First-principles data

r2SCAN+rVV10 run on wurtzite GaN with Ca on 16.7% of the cation sites and Zr on 16.7% of the cation sites, stress-free, one quasi-random Ga32Ca8Zr8N48 cell (remark: not checked against measurements) finished: electromechanical coupling coefficient k_t² = 7.6 %
DFT (r2SCAN) run on wurtzite Al₀.₆₇Sc₀.₃₃N co-doped with Zn (2.08% of cation sites) and Hf (2.08% of cation sites), unstressed, disorder represented by a single Al₃₀Sc₁₆HfZnN₄₈ quasirandom cell (remark: the same calculation in r2SCAN+rVV10 missed its lab check) finished: electromechanical coupling coefficient k_t² = 20.3 %
DFT (LDA) run on gadolinium-doped wurtzite GaN (25% of cation sites), unstressed, disorder represented by a single Ga₃₆Gd₁₂N₄₈ quasirandom cell (remark: not checked against measurements) finished: electromechanical coupling coefficient k_t² = 6.9 %
hybrid DFT (HSE06) run on indium-doped wurtzite GaN (4.17% of cation sites), unstressed, disorder represented by a single Ga₄₆In₂N₄₈ quasirandom cell (remark: not checked against measurements) finished: electromechanical coupling coefficient k_t² = 1.7 %